DFT results

At the WC level, Cr₂IrAu₅ (space group #139) (remark: doubtful: it includes the strain energy of another functional's geometry) shows a ΔE_mix vs. Pm3̄m CrIr₃ and Pm3̄m CrAu₃ of 109.7 meV per atom. According to DFT-PBEsol, Cr₂Ir₅Au (space group #139) has a ΔE_mix vs. Pm3̄m CrIr₃ and Pm3̄m CrAu₃ of 158.0 meV per atom, a Hill-averaged Poisson ratio of 0.250, a longitudinal wave speed cL in a polycrystal of 5.428 km s⁻¹, an isotropic aggregate VS of 3.135 km s⁻¹ and a θD^el of 431.5 K.